First-principles data

* CH$_2$CCH* dissociation to CHCCH* + H* at the (10$\bar{1}$1) surface of ruthenium: rev-vdW-DF2 (remark: this method missed its lab check) activation barrier relative to the adsorbed reactant 0.35 eV
* Al(CH$_3$)$_2$Cl* dissociation into Al(CH$_3$)Cl* and CH$_3$* on Mo(111): rev-vdW-DF2 (remark: this method missed its lab check) activation barrier relative to the adsorbed reactant 0.49 eV, E$_{TS}$ relative to the gas-phase reactant -2.79 eV